Simulation summary

amorphous HfO2 with 6.7×10¹⁴ OH/cm², reaction C4H11O3Si* + H2O → Si(nBu)(OH)3 + OH* at a full inhibitor layer of butyltrihydroxysilane (bound by Si(nBu)(OH)3 + OH* → SiC4H11O3* + H2O; 4.2 per nm²), 1.19 nm² cell / r2SCAN+rVV10 (remark: one patch of a glass that a learned potential made; the reference surface relaxed to a lower form) / length of the new O-Hf bond in the product: 1.94 Å
TiN(111) with θ(O) = 1 at the next N sites and θ(H) = 1/3 on top of the O, reaction O-H* + WCl5 → O-WCl4* + HCl, 0.93 nm² cell / optB88-vdW//r2SCAN+rVV10 (remark: not checked against measurements; other bonds change too) / reaction energy from the separated reactants to the adsorbed products: -0.66 eV / overall reaction energy, separated reactants to separated products: -0.50 eV / gaseous product desorption energy: 0.16 eV